crystal; space group; functional; E_form [eV per atom]
AlNbC; P4/nmm; PBEsol; -0.29